| Compound | System | Theory | Remark | Result |
|---|---|---|---|---|
| α-cristobalite SiO2(101) at a single-silanol coverage of 4.9 groups/nm² | etch step (*O)3Si(CF3) + HCl(g) → (*O)2SiCl(CF3) + *OH (HCl breaking the Si-O back bond), 1.63 nm² cell | rev-vdW-DF2//r2SCAN+rVV10 | not checked against measurements | adsorption energy of the pre-reaction complex (negative if exothermic) -0.37 eV; reaction energy from separated reactants to product 0.30 eV; product energy relative to the separated reactants at the best site found 0.09 eV |
| Si(100)-(2×1), with one NH2 and one H on each dimer, and every NH2 on the same side of the row | reaction N-H* + SiMe3(NMe2) → N-SiMe3* + HNMe2 (first ligand exchange), 1.18 nm² cell | r2SCAN+rVV10 | not checked against measurements | precursor-state adsorption energy before reaction (negative = bound) -0.51 eV; E_rxn (separated products vs. separated reactants) -0.35 eV; reaction energy ΔE, separated reactants → adsorbed products (before desorption) -0.75 eV; energy required to desorb the gaseous product 0.40 eV |